DFT results

H-transfer step from adsorbed CH2NH to the Ru(10-15) surface, CH2NH* → CH2N* + H*
functional: harmonic transition-state theory on rev-vdW-DF2
remark: this method missed its lab check on barriers
200 °C forward rate constant, log10(k/s⁻¹): 3.7
300 °C forward rate constant, log10(k/s⁻¹): 5.4
400 °C forward rate constant, log10(k/s⁻¹): 6.6
log10 of the reverse rate constant in s⁻¹ at 300 °C, per site at unit coverages: 1.2
log10 of the reaction probability per incident gas molecule at 300 °C: 0.0

cyclo[C(CH2CH3)(O)CHCHCHCH]* → CH3CH2C(O)CHCHCHCH* on Mo(110)
functional: harmonic transition-state theory on RPBE//rev-vdW-DF2
200 °C forward rate constant, log10(k/s⁻¹): 4.8
300 °C forward rate constant, log10(k/s⁻¹): 6.2
400 °C forward rate constant, log10(k/s⁻¹): 7.2
lg(k_rev/s⁻¹) at 300 °C: 2.7

reaction Rh(C2H4)(Cp)* → Rh(C2H4)* + (Cp)* on Rh(111)
functional: harmonic transition-state theory on rev-vdW-DF2
remark: this method missed its lab check on barriers; DFT didn't follow the whole path
200 °C forward rate constant, log10(k/s⁻¹): 11.9
300 °C forward rate constant, log10(k/s⁻¹): 12.1
400 °C forward rate constant, log10(k/s⁻¹): 12.2
log10 of the reverse rate constant in s⁻¹ at 300 °C, per site at unit coverages: 8.5